Calculated properties

According to r2SCAN molecular dynamics, the recoil ejection of HfBr from the surface of amorphous HfO2 slab, bare before O was replaced by 2 Br at 0.8 per nm² (Hf at z_top − 1.65 Å (z_top = highest atom), HfBr kicked as one unit along the outward normal with its shared ligands, bonded to the surface via 5 Hf-O and 1 Br-Hf, A = 1.19 nm², T = 0 K, 20.77 eV recoil, single trajectory, fragment = kicked atoms + ligands that went with them − any that came off) (remark: a learned potential made the glass) has an out-of-plane kinetic energy of the departing fragment at 119.21 fs of 5.34 eV, an out-of-plane kinetic energy of the departing fragment at 145.34 fs of 4.58 eV, an out-of-plane kinetic energy of the departing fragment at 172.34 fs of 3.77 eV, an out-of-plane kinetic energy of the departing fragment at 205.34 fs of 2.12 eV, an out-of-plane kinetic energy of the departing fragment at 249.28 fs of 1.80 eV and an out-of-plane kinetic energy of the departing fragment at 291.28 fs of 1.68 eV.